trigonal InAl2N3 in P3m1, +1% uniaxial strain along [11-20] | PET-OMat-S (machine-learned potential) | volume: 12.4 Å³ per atom
cubic WO3, -4.5% uniaxial strain along [001] | HSE06@PBE | calculated smallest direct gap: 3.163 eV; vs experiment: unstrained WO3 (P21/c): smallest direct gap = 3.5 eV (direct optical gap, photoelectrochemical)